With r2SCAN meta-GGA, we obtain for SrZnGeO<sub>4</sub> [#82] a mean electron effective mass of 0.39 m_e.

Calculations on WMo<sub>3</sub>C<sub>4</sub> [#187] with GGA-PBEsol yield a phonon-limited resistivity at 300 K along the best direction of 8.10 μΩ cm and a ratio of the highest to the lowest resistivity by direction of 1.16.